Computed values

1. process e⁻ + Ta(SH)4 → Ta(SH)3 + SH⁻ (dissociative attachment, gas phase): PBE0-D3(BJ)//ωB97X-D3(BJ) (remark: not checked against measurements; a ground state's spin is unsure) Eth (thermochemical, 0 K) 1.66 eV
2. gas-phase dissociative electron attachment e⁻ + SnF4(PMe3) → SnF3(PMe3)⁻ (as loosely held pieces) + F: ωB97M-V//ωB97X-D3(BJ) (remark: not checked against measurements) Eth (thermochemical, 0 K) 1.34 eV
3. gas-phase dissociative ionization e⁻ + Si(NEtMe)(OMe)2 → Si(NEtMe)(OMe) + OCH3⁺ (rearranged) + 2 e⁻: B2GP-PLYP-D3(BJ)//ωB97X-D3(BJ) (remark: not checked against measurements) Eth (thermochemical, 0 K) 9.96 eV
4. gas-phase dissociative ionization e⁻ + Ta(SiMe3)F4 → Ta(SiMe3)F3⁺ + F + 2 e⁻: PBE0-D3(BJ)//ωB97X-D3(BJ) (remark: not checked against measurements) Eth (thermochemical, 0 K) 12.53 eV
5. gas-phase dissociative ionization e⁻ + Ir(chd) → Ir⁺ + chd + 2 e⁻, chd: 1,3-cyclohexadiene: B2GP-PLYP-D3(BJ)//ωB97X-D3(BJ) (remark: not checked against measurements; includes a large, rough spin-orbit shift; a ground state's spin is unsure) Eth (thermochemical, 0 K) 11.39 eV
6. formation of the (CH3)2CHNHCH(CH2)CH3⁺/H⁻ ion pair (cation rearranged) in electron collisions with free HNiPr2 molecules, parent molecule: diisopropylamine: r2SCAN-D4//ωB97X-D3(BJ) (remark: not checked against measurements) Eth (thermochemical, 0 K) 7.79 eV
7. gas-phase dissociative ionization e⁻ + Mg(vinyl)Cl → MgCl⁺ + C2H3 + 2 e⁻: ωB97M-V//ωB97X-D3(BJ) (remark: not checked against measurements) Eth (thermochemical, 0 K) 10.75 eV
8. electron-induced loss of a singly charged bromine cation from gas-phase RuCl2Br leaving neutral RuCl2 and 2 free electrons: B2GP-PLYP-D3(BJ)//ωB97X-D3(BJ) (remark: not checked against measurements) Eth (thermochemical, 0 K) 13.68 eV
9. electron-induced loss of a singly charged chlorine cation from gas-phase GeClI2 leaving neutral GeI2 and 2 free electrons: ωB97M-V//ωB97X-D3(BJ) (remark: not checked against measurements) Eth (thermochemical, 0 K) 15.19 eV
10. gas-phase dissociative ionization e⁻ + TiCl2(NEt2) → TiCl(NEt2)⁺ + Cl + 2 e⁻: PBE0-D3(BJ)//ωB97X-D3(BJ) (remark: not checked against measurements) Eth (thermochemical, 0 K) 11.02 eV
11. gas-phase ion-pair formation e⁻ + TiCpBr → TiBr⁺ + Cp⁻ + e⁻: ωB97M-V//ωB97X-D3(BJ) (remark: not checked against measurements; unsure, as CCSD(T) disagrees) Eth (thermochemical, 0 K) 9.74 eV
12. ClF⁻ + F dissociation channel of electron attachment to an isolated ClF2 molecule: PBE0-D3(BJ)//ωB97X-D3(BJ) (remark: not checked against measurements) Eth (thermochemical, 0 K) -1.53 eV
13. gas-phase ion-pair formation e⁻ + GaMe2Et → GaMe2⁺ + C2H5⁻ + e⁻: r2SCAN-D4//ωB97X-D3(BJ) (remark: not checked against measurements) Eth (thermochemical, 0 K) 9.18 eV
14. the gas-phase ion-pair formation e⁻ + IrMeCl → IrCl⁻ + CH3⁺ + e⁻: r2SCAN-D4//ωB97X-D3(BJ) (remark: not checked against measurements; a ground state's spin is unsure) Eth (thermochemical, 0 K) 10.83 eV
15. gas-phase electron-impact dissociative ionization e + GeCl2(NH2) → GeCl(NH2)⁺ + Cl + 2e: r2SCAN-D4//ωB97X-D3(BJ) (remark: not checked against measurements) Eth (thermochemical, 0 K) 11.53 eV
16. HfF⁻ + Cl dissociation channel of electron attachment to an isolated HfFCl molecule: PBE0-D3(BJ)//ωB97X-D3(BJ) (remark: not checked against measurements) Eth (thermochemical, 0 K) 4.83 eV
17. SiF2⁻ + H dissociation channel of electron attachment to an isolated SiHF2 molecule: ωB97M-V//ωB97X-D3(BJ) (remark: not checked against measurements) Eth (thermochemical, 0 K) 1.36 eV
18. dipolar dissociation (DD) channel e⁻ + TeOBr → O⁻ + [TeBr]⁺ + e⁻ (gas phase): CCSD(T)//ωB97X-D3(BJ) (remark: not checked against measurements) Eth (thermochemical, 0 K) 10.83 eV
19. AlCl3⁻ formation through loss of neutral NH3 in DEA to gaseous AlCl3(NH3): B2GP-PLYP-D3(BJ)//ωB97X-D3(BJ) (remark: not checked against measurements) Eth (thermochemical, 0 K) 0.26 eV
20. electron-induced loss of a singly charged bromine cation from gas-phase InBr3 leaving neutral InBr2 and 2 free electrons: r2SCAN-D4//ωB97X-D3(BJ) (remark: not checked against measurements) Eth (thermochemical, 0 K) 14.93 eV
21. GaFI⁻ + I dissociation channel of electron attachment to an isolated GaFI2 molecule: PBE0-D3(BJ)//ωB97X-D3(BJ) (remark: not checked against measurements) Eth (thermochemical, 0 K) -0.16 eV
22. gas-phase dissociative ionization e⁻ + Zr(MeCp)(OMe) → Zr(MeCp) + OCH3⁺ (rearranged) + 2 e⁻: r2SCAN-D4//ωB97X-D3(BJ) (remark: not checked against measurements; a ground state's spin is unsure) Eth (thermochemical, 0 K) 12.41 eV
23. gas-phase dissociative ionization e⁻ + InMe2F → InMeF + CH3⁺ + 2 e⁻: CCSD(T)//ωB97X-D3(BJ) (remark: not checked against measurements) Eth (thermochemical, 0 K) 12.48 eV
24. dissociation of an isolated HfCl2Br molecule into HfCl2 and Br⁻ upon capture of a free electron: r2SCAN-D4//ωB97X-D3(BJ) (remark: not checked against measurements) Eth (thermochemical, 0 K) 1.42 eV